[MS-B86bl] Zr4NiPt3Ge4 in Pm, monoclinic: average DOS within approximately ±0.4 eV of the Fermi level = 0.318 states/eV per atom
[r2SCAN meta-GGA] NiNbGe2 in P4/nmm, tetragonal, spins alternating (110) planes (remark: doubtful: the average over energy may be far from the value at the Fermi level itself, and can even change the other way): average DOS within approximately ±0.4 eV of the Fermi level = 0.562 states/eV per atom
[r2SCAN meta-GGA] Cr6FeCoB4 in Amm2, orthorhombic, +1.6% biaxial strain in the (001) plane: average DOS within approximately ±0.4 eV of the Fermi level = 0.728 states/eV per atom, strain energy = 8.606 meV atom⁻¹, half-trace of the in-plane stress tensor (compression negative) = 9.552 GPa
[GFN1-xTB (tight binding)] TaW3Se8 in P-6m2, hexagonal, +2% uniaxial strain along [11-20]: average DOS within approximately ±0.4 eV of the Fermi level = 0.318 states/eV per atom, strain energy = 3.490 meV atom⁻¹, σ_uniaxial (tensile > 0) = 2.957 GPa